compound & space group & case & method & surface energy [J/m2] \\
\hline
Al$_{4}$Cu$_{2}$Ti$_{3}$(010) & C2/m & 8.5 Å slab & r2SCAN+rVV10 & 2.0 \\